Simulation summary

PtGe7SeTe7 [Cm] / r2SCAN meta-GGA / volumetric mass density: 6.690 g/cm3 / average nearest-neighbor distance ⟨dNN⟩: 2.738 Å / unit cell dimension b: 4.115 Å / mean bond length between the Pt site and its 6 nearest neighbours: 2.805 Å
TiTaO4 [I-4m2], +1.6% biaxial strain in the (001) plane / DFT-LDA / net magnetic moment μ: 0.12 μ_B/atom
SnPb2STe2 [C2/c] / PET-OMat-S (machine-learned potential) / volume per atom: 31.8 A^3/atom
WCoRu3 [Cm] / DFT (PBEsol) / electronic density of states near the Fermi level (within about 0.2 eV): 0.985 states/eV per atom
Ag7Cu [Cmmm] / DFT (PBEsol) / lowest optical-branch frequency at the BZ center (negative for an imaginary mode): 65.78 1/cm
MnNi6In [P4/mmm] / MS2 / net magnetic moment μ: 0.82 μ_B/atom
Ga2Te5 [Cmc2_1] / r2SCAN+rVV10 / volumetric mass density: 5.683 g/cm3 / average nearest-neighbor distance ⟨dNN⟩: 2.669 Å / cell length a: 4.169 Å / unit cell dimension b: 16.09 Å / c-axis lattice parameter: 13.55 Å / mean bond length between the Ga site and its 4 nearest neighbours: 2.659 Å [measured: Ga2Te5 (tetragonal, I4/m): density = 5.85 g/cm³ (single crystal, directly measured density)]
SrAg2Se2 [C2/c] / r2SCAN meta-GGA / volume per atom: 25.8 A^3/atom